DFT results

r²SCAN+rVV10 run on ordered Cd0.25Zn0.75S (I-42m) finished: shear modulus = 29 GPa, Young's modulus = 77 GPa
r2SCAN meta-GGA run on Y2GeS (R-3m) finished: shear modulus = 48 GPa, Young's modulus = 118 GPa
r2SCAN meta-GGA run on GdCuAl (P-62m) finished: shear modulus = 48 GPa, Young's modulus = 121 GPa
r²SCAN+U+rVV10 run on AgMg3Cr8F48 (P-1) finished: shear modulus = 16 GPa, Young's modulus = 40 GPa
r²SCAN+rVV10 run on ZnSc2O4 (Fd-3m) finished: shear modulus = 80 GPa, Young's modulus = 207 GPa
r2SCAN meta-GGA run on ordered HgSe0.5S0.5 (P3121) finished: shear modulus = 11 GPa, Young's modulus = 26 GPa
r2SCAN meta-GGA run on NaZr3N4 (Pm-3m) finished: shear modulus = 171 GPa, Young's modulus = 412 GPa
r²SCAN+U run on breathing pyrochlore LiInCr4S8 finished: shear modulus = 35 GPa, Young's modulus = 91 GPa
r²SCAN+rVV10 run on Sc5GaTe4 (I4/m) finished: shear modulus = 41 GPa, Young's modulus = 102 GPa
r²SCAN+rVV10 run on Ag2HgGeSeS3 (Cm) finished: shear modulus = 14 GPa, Young's modulus = 39 GPa
GGA-PBEsol run on Zr3NbC4 (R-3m) finished: shear modulus = 187 GPa, Young's modulus = 451 GPa
r²SCAN+U run on Ni4TiGeO8 (F-43m) finished: shear modulus = 81 GPa, Young's modulus = 213 GPa